Simulation summary

Compound & Case & Theory & Remark & Lower limit of the base-10 logarithm of the rate of uptake on oxidised Mo relative to that on HfO$_{2}$ at 250 °C & Upper limit of log10 of the uptake rate on oxidised Mo over that on HfO$_{2}$ at 250 °C \\
\hline
amorphous MoO3 with 4.1 OH per nm² (a model of molybdenum's native oxide) versus amorphous HfO2 with 6.7 OH per nm² & initial uptake of MoO2Cl2 after the inhibitor butanethiol (100 Pa; a layer with a one-molecule gap in each cell wherever it stays), precursor at 10 Pa & transition-state theory on r2SCAN+rVV10 (no better than guessing on published processes) & this method missed its lab check on sticking probabilities; first steps on ideal surfaces, not a film's selectivity; one patch of a glass that a learned potential made; the limits are for a further step that takes 1 s or no time; this approach missed its lab check on selectivity; uptake on oxidised Mo is rough & -5.6 & -1.0 \\